Computed values

A neutral Cd vacancy defect (Vac_Cd) in Mg2CdZnO4 in P3m1 (32-atom simulation cell) was studied in PBE (remark: doubtful: the moment doesn't fit the electron count, so bands are partly filled on this k-mesh), where its net spin moment of the cell equals 1.833 μB and its largest spin moment on one atom equals 0.383 μB.
Within PBE, P replacing S (P_S) in a sheet of Ge2SSe (biaxial strain ε_∥ = -1.2%, P doping level 12.5%) (remark: doubtful) is found to have a net spin moment of the cell of 0.499 μB and a largest spin moment on one atom of 0.043 μB.
Br replacing S (Br_S) (site 4 of 5) in a sheet of W2MoS5Se (1/15 substitution) was studied in WC, where its net spin moment of the cell equals 1 μB and its largest spin moment on one atom equals 0.352 μB.
Within revPBE, Bi replacing Te (Bi_Te) (next to 4 Cd) in Cd2HgTe3 in I-4m2 (1/15 substitution) (remark: doubtful) is found to have a net spin moment of the cell of 0.230 μB and a largest spin moment on one atom of 0.032 μB.
P replacing O (P_O) (next to 2 Nb and 1 Ta) in TaNbO5 in Pmn21 (1/20 substitution) was studied in PBE, where its net spin moment of the cell equals 1 μB and its largest spin moment on one atom equals 0.371 μB.
Within PBEsol, Zr replacing Sc (Zr_Sc) (site 2 of 2) in Sc2Au2SnGe in P-4m2 (1/8 substitution) (remark: doubtful) is found to have a net spin moment of the cell of 0.187 μB and a largest spin moment on one atom of 0.012 μB.
Within r2SCAN, a neutral Fe vacancy defect (Vac_Fe) in NiFeSb in R3m (24-atom simulation cell) is found to have a net spin moment of the cell of 3.95 μB and a largest spin moment on one atom of 3.317 μB.
Au replacing Pt (Au_Pt) in PtI2 in P-1 (1/12 substitution) was studied in PBE (remark: doubtful), where its net spin moment of the cell equals 0.491 μB and its largest spin moment on one atom equals 0.097 μB.
O replacing N (O_N) (site 1 of 8) in GeSi5N8 in Pm (x_O = 12.5%) was studied in PBE, where its net spin moment of the cell equals 1 μB and its largest spin moment on one atom equals 0.326 μB.
Sb replacing Se (Sb_Se) in Cd2SSe in R3m (x_Sb = 14.3%) was studied in PBE+D3(BJ) (remark: doubtful: the moment doesn't fit the electron count, so bands are partly filled on this k-mesh), where its net spin moment of the cell equals 0.866 μB and its largest spin moment on one atom equals 0.381 μB.
Te replacing Br (Te_Br) in wurtzite AgBr (1/24 substitution) was studied in PBE+D4, where its net spin moment of the cell equals 1 μB and its largest spin moment on one atom equals 0.195 μB.
Within PBEsol, Cd replacing In (Cd_In) (site 2 of 4) in In4Ga2P3Sb3 in Pmm2 (x_Cd = 12.5%) (remark: doubtful) is found to have a net spin moment of the cell of 0.259 μB and a largest spin moment on one atom of 0.048 μB.
Within r2SCAN, N replacing O (N_O) in WO3 in Pm-3m (1/24 substitution) is found to have a net spin moment of the cell of 1 μB.
Within PBE, a neutral As vacancy defect (Vac_As) in SC16 AlAs (32-atom simulation cell) (remark: doubtful) is found to have a net spin moment of the cell of 0.999 μB.
Within LDA, Se substituting for Cl in MnCl2 in C2/m (1 in 24) is found to have a net spin moment of the cell of 0.997 μB and a largest spin moment on one atom of 4.355 μB.
Within PBE, a neutral Mn vacancy defect (Vac_Mn) in MnO in R-3m (32-atom simulation cell, +4.5% equibiaxial strain parallel to (0001)) is found to have a net spin moment of the cell of 3 μB and a largest spin moment on one atom of 3.973 μB.